Calculated properties

Ta4C3O (space group Pm-3m); DFT-PBEsol (remark: doubtful: the cell and its end members may not have kept one structure); ΔE_mix vs. Fm-3m TaC and Fm-3m TaO -43.44 meV per atom